First-principles data

* baddeleyite-type hafnium(IV) oxide, N(O), charge +2, spin 1/2, on the O site with 3 Hf at a mean 2.08 Å, about C1 symmetry, nucleus: Hf with 6 O at 2.03 to 2.28 Å and 1 N at 2.14 Å, 2.14 Å from the atom with the most spin: HSE06 (remark: the isotropic part lacks core polarization) ¹⁷⁷Hf A-tensor eigenvalue of smallest magnitude -8.24 MHz, ¹⁷⁷Hf A-tensor eigenvalue of intermediate magnitude -10.4 MHz, largest-magnitude principal value of the ¹⁷⁷Hf hyperfine tensor -11.5 MHz